DFT results

compound & symmetry & system & method & remark & calculated band gap [eV] \\
\hline
trigonal La$_3$BiSe$_2$(10-10) surface & #164 & film thickness 7.6 Å & HSE06 & doubtful: the gap is so narrow that the bands may be crossed or inverted & 0.03 \\